Calculated properties

formula & system & theory & remark & isotropic hyperfine constant a_iso for C-13 on the atom carrying the most spin, charge state -1 [MHz] \\
\hline
Si vacancy near the interface of SiO2 on 4H-SiC(11-20) & 6.8 Å into the 4H-SiC from interface 2, at a site bonded to 4 C & DFT-HSE06 & one site in one model; this method missed its lab check & 44.2 \\